{"formula": "zincite (zinc oxide)", "case": "Cu–S defect pair (Cu_Zn–S_O), charge +1, spin 1, about Cs symmetry, nucleus: Zn with 3 O at 1.94 to 1.95 Å and 1 S at 2.29 Å, 3.72 Å from the atom with the most spin, mean of 2 alike", "xc": "HSE", "quadrupole coupling eQVzz/h of ⁶⁷Zn [MHz]": 18.2, "field-gradient asymmetry η": 0.32, "net spin on the atom (in its Voronoi cell) [electrons]": 0.011, "net s spin on the atom (in its PAW sphere) [electrons]": -0.002, "net d spin on the atom (in its PAW sphere) [electrons]": 0.007}